First-principles data

According to r²SCAN+rVV10, the (100) surface of Ag2Bi4O6(CO3) in Fmm2 has a surface energy γ of 0.95 J/m².
According to DFT (r2SCAN), TiV$_{3}$O in P4/nmm (remark: the magnetic order is undecided) has a highest magnetic moment on any atom of 0.62 μ_B, a J$_{s}$ of 0.00 T, an absolute value of the spin polarization at E$_{F}$ of 0.00 % and an energy of the lowest non-ferromagnetic order relative to the ferromagnetic state of -2.3 meV per magnetic atom.
According to hybrid DFT (HSE06), NaCu$_{3}$HfSe$_{4}$ in P$\bar{4}$3m has a volume per atom of 24.2 Å3/atom.
According to r²SCAN with the gap of HSE06, with independent particles, Ba$_{2}$BiAlTe$_{3}$Se$_{2}$ in Cmc2$_{1}$ has an imaginary part of the film's refractive index at 248 nm of 1.63 and an index of refraction of the film at 248 nm of 2.30.